EAM (force field) gives WPd4 (No. 87) a C44 of 58.90 GPa, a Hill-averaged Poisson ratio of 0.397, a longitudinal wave velocity of the polycrystalline aggregate of 3.978 km s⁻¹, a transverse elastic wave velocity in the polycrystal of 1.647 km s⁻¹ and a Θ_D (elastic) of 222.2 K.

PET-OMat-S (machine-learned potential) gives ZrNi7 (No. 187) a C44 of 54.92 GPa, a Hill-averaged Poisson ratio of 0.347, a longitudinal wave velocity of the polycrystalline aggregate of 5.504 km s⁻¹, a transverse elastic wave velocity in the polycrystal of 2.666 km s⁻¹ and a Θ_D (elastic) of 390.4 K.

MACE-MPA-0 (machine-learned potential) predicts that MgZn3Se3Te (R3m) has a C44 of 16.96 GPa, a Hill-averaged Poisson ratio of 0.321, a longitudinal wave velocity of the polycrystalline aggregate of 4.061 km s⁻¹, a transverse elastic wave velocity in the polycrystal of 2.088 km s⁻¹ and a Θ_D (elastic) of 234.6 K.

SevenNet-0 (machine-learned potential) predicts that V2MnIr9 (No. 123) (remark: not the ground state) has a C44 of 111.1 GPa, a Hill-averaged Poisson ratio of 0.353, a longitudinal wave velocity of the polycrystalline aggregate of 4.403 km s⁻¹, a transverse elastic wave velocity in the polycrystal of 2.099 km s⁻¹ and a Θ_D (elastic) of 291.2 K.

PET-OMat-S (machine-learned potential) gives GeSnTe2 (P4/mmm) a C44 of 12.72 GPa, a Hill-averaged Poisson ratio of 0.264, a longitudinal wave velocity of the polycrystalline aggregate of 3.459 km s⁻¹, a transverse elastic wave velocity in the polycrystal of 1.959 km s⁻¹ and a Θ_D (elastic) of 208.6 K.

r²SCAN+D3(BJ) gives In2GaAlSb4 (No. 156) a C44 of 21.24 GPa, a Hill-averaged Poisson ratio of 0.275, a Vickers hardness (empirical model) of 3.958 GPa, a longitudinal wave velocity of the polycrystalline aggregate of 3.982 km s⁻¹, a transverse elastic wave velocity in the polycrystal of 2.218 km s⁻¹ and a Θ_D (elastic) of 232.4 K.

MACE-MPA-0+D3(BJ) (machine-learned potential) gives InGaSSe (No. 186) a C44 of 10.38 GPa and a Hill-averaged Poisson ratio of 0.259.

MACE-MPA-0 (machine-learned potential) predicts that TiTa3Si2C6 (P3m1) has a C44 of 43.05 GPa, a Hill-averaged Poisson ratio of 0.352, a longitudinal wave velocity of the polycrystalline aggregate of 5.453 km s⁻¹, a transverse elastic wave velocity in the polycrystal of 2.608 km s⁻¹ and a Θ_D (elastic) of 374.3 K.